Simulation summary

Task: estimate the BEEF-vdW result for a Pt-on-Au substitution (Pt_Au) in Au₂NiSc₃ (#123) (on 1 of 8 sublattice sites) (remark: doubtful: it includes the strain energy of another functional's geometry).
Answer: substitutional energy -0.94 eV

Q: What does PBEsol give for MgZr2Ir3 (P4/mmm)?
A: The cell volume per atom is 16.7 Å^3/atom.

Task: estimate the rMGGAC result for a slab cut parallel to the (001) plane of Cr₂O₆Te (thickness ≈ 9 Å).
Answer: magnetic moment 0.44 μB/atom

Q: What does PET-OMAD-S (machine-learned potential) give for MgSeTe₃Zn₃ (#8)?
A: The E_f is -0.55 eV/atom.

Q: What does r2SCAN+SOC give for Ag₂HfW₂Zr (#74)?
A: The N(E) within ~0.4 eV of E_F is 0.481 states/eV per atom.

Task: estimate the PET-OMat-S (machine-learned potential) result for neutral interstitial Te (Teᵢ) in tin ditelluride (SnTe₂) (#164) (tellurium-rich, 27 atoms/cell) (remark: doubtful: the cell, or its vacuum, may be too small for this result).
Answer: formation enthalpy 1.91 eV

Q: What does PBEsol give for L12 HfIr₃ (remark: doubtful)?
A: The N(E) within ~0.4 eV of E_F is 0.708 states/eV per atom.

Task: estimate the r²SCAN result for 12R-Ba₄O₁₂Ru₃Zr.
Answer: E_f -2.44 eV/atom

Q: What does r2SCAN+rVV10 give for an As-on-P substitution (As_P) (6-fold site) in Al₂Ca₃P₄ (#15) (on 1 of 16 sublattice sites)?
A: The calculated width of the largest electronic gap close to E_F is 1.481 eV and the calculated energy separation between the highest filled and lowest empty states is 1.481 eV.

Task: estimate the SOGGA result for a neutral La vacancy (V_La) in La₂Pd₅Pt (#55) (supercell size: 32 atoms).
Answer: N(E) within ~0.4 eV of E_F 0.684 states/eV per atom

Q: What does LDA give for a neutral Ga vacancy (V_Ga) (site 2 of 2) in GaMg₃ (#166) (supercell size: 32 atoms)?
A: The N(E) within ~0.4 eV of E_F is 0.355 states/eV per atom.

Q: What does HSE06 give for a slab cut parallel to the (0001) plane of La₂Pt₆Zn (thickness ≈ 12 Å, indices referred to the ordered cell)?
A: The N(E) within ~0.2 eV of E_F is 0.174 states/eV per atom.

Task: estimate the GW (G0W0 from HSE06) result for a Sn-on-Ga substitution (Sn_Ga) in GaPSe₄ (#112) (on 1 of 4 sublattice sites).
Answer: calculated energy separation between the highest filled and lowest empty states 1.045 eV

Task: estimate the r²SCAN result for the (001) surface of Rh₈Sn (#139) (t_film = 7.7 Å).
Answer: N(E) within ~0.2 eV of E_F 1.669 states/eV per atom

Task: estimate the r2SCAN+D3(BJ)-ATM result for a neutral Be-on-P antisite defect (Be_P) (site 2 of 4) in beryllium diphosphide (BeP₂) (#14) (beryllium-rich, 24 atoms/cell).
Answer: formation enthalpy 2.30 eV

Task: estimate the EAM (force field) result for Co₂NiPd (#156).
Answer: Hill shear modulus 57.77 GPa, Young's modulus E in the Hill approximation 155.4 GPa, second-order elastic constant C11 250.3 GPa, second-order elastic constant C12 144.6 GPa, second-order elastic constant C13 108.2 GPa and second-order elastic constant C33 277.4 GPa

Q: What does PBEsol give for a slab cut parallel to the (100) plane of Au₅Ba₂Ga (roughly 10 angstroms thick, using the ordered phase's crystallographic axes, outermost gold atoms replaced by copper)?
A: The work function Φ is 3.55 eV.

Task: estimate the PBEsol result for the (112̄0) surface of InNTi₂ (#160) (t_film = 6.1 Å).
Answer: surface energy σ 2.01 J/m^2

Task: estimate the r2SCAN+rVV10 result for the (001) surface of CoRh₄V₄ (#139) (t_film = 7.3 Å).
Answer: surface energy σ 3.20 J/m^2

Q: What does r2SCAN-L give for a Ta-on-Hf substitution (Ta_Hf) in AuHfNb (#129) (on 1 of 8 sublattice sites)?
A: The N(E) within ~0.4 eV of E_F is 0.781 states/eV per atom.

Task: estimate the vdW-DF-cx result for neutral interstitial Ir (Irᵢ) in InIrMg₂O₆ (#146) (40-atom supercell, referenced to the pure elements) (remark: not the ground state; doubtful: it includes the strain energy of another functional's geometry).
Answer: formation enthalpy 1.94 eV

Task: estimate the r²SCAN result for the (110) surface of HNSr (#107) (t_film = 10.6 Å).
Answer: surface energy σ 0.27 J/m^2

Q: What does HSE06 give for the (110) surface of Pt₅ScZn₄ (#123) (t_film = 8.2 Å) (remark: doubtful)?
A: The N(E) within ~0.2 eV of E_F is 0.372 states/eV per atom.

Q: What does SevenNet-l3i5 (machine-learned potential) give for a neutral Ge-on-Se antisite defect (Ge_Se) (site 1 of 3) in Ge₇Se₃SnTe₅ (#6) (32-atom supercell, referenced to the pure elements)?
A: The formation enthalpy is 1.24 eV.